Computed values

C6H6N2O4S in Cc, at 4.5 GPa | HSE06+D3 | lattice constant a 7.101 Å | lattice constant b 13.77 Å | lattice constant c 6.708 Å | density 2.051 g/cm³ | mean distance to the nearest neighbour 1.177 Å | shortest distance from C to its first shell of neighbours 1.076 Å
MgPt₄PdSb in P4/mmm, #123, (001) in-plane biaxial strain of +1.5% | DFT (r2SCAN) | lattice constant a 4.022 Å | lattice constant c 7.404 Å | density 14.32 g/cm³ | mean distance to the nearest neighbour 2.709 Å | shortest distance from Sb to its first shell of neighbours 2.677 Å | longest distance from Sb to its first shell of neighbours 2.677 Å